Ag4TeSe2 [C2/m] by DFT (r2SCAN) → magnetic moment per atom 0.00 Bohr magnetons per atom
La3SnO [Pm-3m] by r2SCAN+rVV10 → formation energy per atom -1.73 eV atom⁻¹